DFT results

hybrid DFT (HSE06) gives tetragonal AgCo<sub>2</sub>Al<sub>3</sub> in No. 123 (remark: doubtful: it includes the strain energy of another functional's geometry) a formation energy per atom of -0.31 eV atom⁻¹. hybrid DFT (HSE06) predicts that hexagonal Au<sub>3</sub>Si in No. 194 has a theoretical band gap of 0.00 eV. DFT (r2SCAN) gives cubic RbBi<sub>2</sub> in No. 227 a calculated density of 7.453 g/cm^3, an average nearest-neighbor distance of 3.606 Å, a length of lattice vector a of 9.645 Å and a mean bond length between the Rb site and its 16 nearest neighbours of 4.043 Å. When it is measured, a = 9.601 Å (C15 Cu2Mg type). mBEEF predicts that tetragonal Ag<sub>2</sub>AuTlTiSe<sub>4</sub> in No. 111 has an electron band mass of 0.99 m0. DFT (PBEsol) gives tetragonal BeCd<sub>2</sub>Hg<sub>2</sub>Se<sub>5</sub> in No. 119 an isotropic shear modulus μ (Hill approximation) of 17.76 GPa, a Young's modulus E in the Hill approximation of 48.17 GPa, a C<sub>11</sub> of 80.28 GPa, a C<sub>12</sub> of 33.96 GPa, a C<sub>13</sub> of 49.80 GPa and a C<sub>33</sub> of 76.37 GPa. EAM (force field) predicts that tetragonal WTa<sub>2</sub>Al in No. 131 has a lowest optical phonon frequency at Γ (imaginary shown as negative) of 79.94 cm^-1. DFT (PBEsol) gives chalcopyrite AgGaS2 in I-42d (-1.5% biaxial strain in the (001) plane) (remark: doubtful) a direction-averaged optical dielectric constant of 7.655 and a polarization-averaged long-wavelength refractive index of 2.767. As measured, unstrained AgGaS2 (chalcopyrite, I-42d) has an electronic permittivity of 5.7 and a refractive index of 2.4. hybrid DFT (HSE06) predicts that Be2SSe in P-4m2 (at 1.5 GPa) has a lowest optical phonon frequency at Γ (imaginary shown as negative) of 193.0 cm^-1.